Crystal; Symmetry; System; Theory; Remark; Result
GaTaHfC; P-3m1; (10-10)-oriented surface, film thickness 13.7 Å; r2SCAN; -; mean density of states in a window of roughly ±0.2 eV centred on EF 0.404 states/eV per atom
Y8CGe3Te4; R-3m; point defect Y_i[0], periodic cell with 32 atoms; PBEsol0; doubtful: the moment doesn't fit the electron count, so bands are partly filled on this k-mesh; "calculated gap between the highest occupied and lowest unoccupied levels 0.000 eV; M_tot per cell 1.25 Bohr magnetons; largest single-site spin moment (m_max) 0.165 Bohr magnetons"
Ru4CuAl5; P4/mmm; -; PBEsol; -; "mean density of states in a window of roughly ±0.2 eV centred on EF 0.570 states/eV per atom; GH 104.7 GPa; VRH Young's modulus 266.7 GPa; stiffness matrix element C11 301.1 GPa; stiffness matrix element C12 151.6 GPa; stiffness matrix element C13 134.0 GPa"
MnNaRb2F6; I4/mmm; (100)-oriented surface, film thickness 8.8 Å; HSE06; -; calculated VBM–CBM gap 3.62 eV
AuZr4As; P4/mcc; point defect Sc_Zr, 1 out of 16; r2SCAN; -; mean density of states in a window of roughly ±0.4 eV centred on EF 0.771 states/eV per atom
Na6OTe2; P-3m1; point defect Vac_Te[0], 27-atom supercell, referenced to the pure elements; PET-OMat-S (machine-learned potential); -; energy of formation 3.56 eV
Cs5HBr4; I4/mmm; (110)-oriented surface, film thickness 10.7 Å; HISS+SOC; -; calculated minimum direct energy gap 3.909 eV
Pb3BeS4; P-43m; -; HSE06; doubtful; calculated VBM–CBM gap 0.36 eV
Pt3Sn; P63/mmc; (10-10) surface, 9.8 Å film; HSE06; doubtful; work function Φ 4.61 eV
Ga2Rh4La3; C2/m; (010)-oriented surface, film thickness 6.3 Å; HSE06; -; work function Φ 3.04 eV
Nb2Si; I4/mcm; (101)-oriented surface, film thickness 9.8 Å; PET-OMat-S (machine-learned potential); -; surface energy γ 2.32 J m⁻²
AlCrSe3; Cmc21; free-standing 2D crystal, 2-layer; vdW-DF-cx; -; conduction band minimum below the vacuum level 5.16 eV
Ni2PtF8; C2/m; -; r2SCAN; not the ground state; mean atomic volume 11.7 Å³/atom
AlIn3AsSb3; P3m1; point defect As_Sb[0] (site 1 of 3), periodic cell with 32 atoms; HSE06; -; mean density of states in a window of roughly ±0.4 eV centred on EF 0.037 states/eV per atom
SnPd2BaSb; P4/nmm; (100)-oriented surface, film thickness 4.7 Å; HISS; -; work function Φ 3.77 eV
InNi4Zr; F-43m; -; AM05; -; mean density of states in a window of roughly ±0.4 eV centred on EF 0.846 states/eV per atom